First-principles data

an isolated pair of neutral Ge and Zr atoms, lowest electronic state found, relative to the separate atoms
functional: scalar-relativistic Hartree-Fock
remark: not checked against measurements
energy relative to the separated atoms at R = 0.7 Å: 613.8 eV
energy relative to the separated atoms at R = 0.8 Å: 369.1 eV
energy relative to the separated atoms at R = 0.9 Å: 234.5 eV
energy relative to the separated atoms at R = 1 Å: 153.8 eV
energy relative to the separated atoms at R = 1.1 Å: 102.1 eV
energy relative to the separated atoms at R = 1.2 Å: 68.15 eV

monoclinic hafnium oxide (space group P21/c, #14), Al-on-Hf substitution, charge +1, spin 1, about C1 symmetry, nucleus: Hf with 7 O at 2.03 to 2.25 Å, 2.25 Å from the atom with the most spin
functional: r²SCAN on HSE06 geometries
remark: a lower, rearranged state exists
Voronoi spin population of the atom: -0.021 electrons

Ba + Ta system (two neutral atoms in free space), head-on approach along the lowest potential curve found, at the stated c.m. energy
functional: scalar-relativistic ωB97M-V
remark: not checked against measurements
r_min at 300 eV: 1.011 Å
r_min at 1000 eV: 0.755 Å
r_min at 3000 eV: 0.557 Å

gas-phase dissociative ionization e⁻ + Mo(NtBu)F2 → Mo(NtBu)F + F⁺ + 2 e⁻
functional: ωB97M-V//ωB97X-D3(BJ)
remark: not checked against measurements
thermochemical onset at 0 K: 22.80 eV